Computed values

Crystal, Symmetry, Theory, Remark, Result
Ba2Pd3As3, #71, vdW-DF3-opt1, doubtful: it includes the strain energy of another functional's geometry, enthalpy of formation -0.86 eV per atom
Mn4FePtNi4, #83, PET-OMat-S (machine-learned potential), -, lowest zone-center optical phonon frequency (negative if imaginary) 80.31 cm^-1